1. NbW(010) [Amm2], 11.2 Å thick layer: SevenNet-l3i5 (machine-learned potential) surface energy σ 3.22 J m⁻²
2. IrCuIn<sub>4</sub> [Fmmm]: r2SCAN meta-GGA near-Fermi-level density of states (DOS, window half-width ≈ 0.4 eV) 0.494 states/eV per atom
3. CaHfIr [P4/nmm], (100) surface, 6.7 Å film: vdW-DF-C09 near-Fermi-level density of states (DOS, window half-width ≈ 0.2 eV) 1.030 states/eV per atom
4. Fr<sub>4</sub>Mg<sub>2</sub>Se<sub>3</sub>S [Cm]: PET-MAD-S 1.6 (machine-learned potential) ω<sub>max</sub>(Γ) of the simulation cell 342.2 cm⁻¹, mixing enthalpy with respect to Ibam Fr<sub>2</sub>MgS<sub>2</sub> and Ibam Fr<sub>2</sub>MgSe<sub>2</sub> -4.451 meV per atom
5. PtAl<sub>4</sub>Si(10-10) [R-3m], 6.1 Å thick layer: MACE-MPA-0 (machine-learned potential) surface energy σ 1.16 J m⁻²
6. Ba<sub>6</sub>RhSb<sub>2</sub> [P31m], neutral native antimony interstitial (Sb<sub>i</sub>), 27-atom host supercell, chemical potentials taken from the elemental phases: MACE-MPA-0 (machine-learned potential) E<sub>form</sub> -1.81 eV
7. TaSn<sub>2</sub>S<sub>3</sub>Se<sub>3</sub> [P3m1]: r2SCAN+D3(BJ) a 3.641 Å, c-axis lattice parameter 18.25 Å
8. In3AlAsSb3 [P3m1], neutral As-on-Sb antisite (site 1 of 3), 32-atom cell, from the pure elements: MACE-MPA-0 (machine-learned potential) E<sub>form</sub> -0.27 eV
9. Y<sub>4</sub>GeSnSe<sub>2</sub> [I-4m2], neutral germanium vacancy (V<sub>Ge</sub>), 32-atom simulation cell: BLYP near-Fermi-level density of states (DOS, window half-width ≈ 0.4 eV) 0.312 states/eV per atom
10. Hf<sub>4</sub>Sb<sub>2</sub>AsP [P-3m1], neutral arsenic antisite on the phosphorus site (As<sub>P</sub>), 32-atom simulation cell: r2SCAN meta-GGA near-Fermi-level density of states (DOS, window half-width ≈ 0.4 eV) 0.247 states/eV per atom
11. B20 PtAl [P213]: DFT (PBEsol) mean atomic volume 14.5 Å^3/atom
12. Ti<sub>4</sub>Co<sub>16</sub>Cu<sub>3</sub>Ni [P-43m]: PET-OMat-S (machine-learned potential) bulk modulus B<sub>0</sub> 163 GPa
13. Ta<sub>3</sub>NbV<sub>2</sub>C<sub>6</sub> [P4mm]: optB86b-vdW near-Fermi-level density of states (DOS, window half-width ≈ 0.4 eV) 0.465 states/eV per atom
14. Ta<sub>3</sub>In, (110)-oriented film, around 7 angstroms thick, outermost indium swapped out for cadmium: DFT (PBEsol) workfunction 4.77 eV
15. Co2Ni3As2 [Ibam], (110) surface, 10.0 Å film: PET-OMat-S (machine-learned potential) surface energy σ 1.32 J m⁻²
16. HfSTe [P3m1], isolated sheet, 1L: HSE06+D3(BJ) calculated lowest direct band-gap energy E<sub>dir</sub> 1.223 eV